{"formula": "Ta", "sg": "Im-3m", "xc": "PW91", "density of electronic states g(E) within roughly 0.2 eV on either side of the Fermi level [states/eV per atom]": 1.315, "⟨vF⟩ [10⁵ m/s]": 6.129}
{"formula": "H₂NbO₆Ta", "sg": "#148", "xc": "SevenNet-l3i5 (machine-learned potential)", "lowest zone-center optical phonon frequency (negative if imaginary) [cm^-1]": -1477}